DFT results

[PW91] V3Se4S2, 2D sheet: net magnetic moment = 0.14 μB per atom
[GGA-PBE] SnSiC2 in P63mc, +4.5% shear strain between [1-100] and [0001]: mean distance to the nearest neighbour = 1.962 Å, shortest distance from C to its first shell of neighbours = 1.872 Å, longest distance from C to its first shell of neighbours = 2.215 Å